First-principles data

* AgAl<sub>2</sub>CuSe<sub>2</sub>Te<sub>2</sub> (20-1) surface in C2, #5: r2SCAN+rVV10 surface energy 0.46 J/m²
* CoMg<sub>2</sub>Zn<sub>3</sub> (12-32) surface in R-3m, #166: r2SCAN meta-GGA surface energy 1.36 J/m²
* CV<sub>3</sub> (10-11) surface in P6<sub>3</sub>22, #182: r2SCAN meta-GGA surface energy 2.80 J/m²
* CdPdSm (20-21) surface in P-62m, #189: r2SCAN meta-GGA surface energy 1.09 J/m²